Computed values

Calculations on TaSbO4F2 (space group #2) with r2SCAN yield a mean atomic volume of 14 Å³ per atom.
Calculations on RbInSe2 (space group I-42d) with HSE06 yield a calculated band gap of 2.2 eV.